| compound | symmetry | method | average distance from the Bi site to the atoms in its nearest-neighbour shell [Å] |
|---|---|---|---|
| ordered Bi₂S₁.₅Te₁.₅ | C2/m | r2SCAN+rVV10 | 2.930 |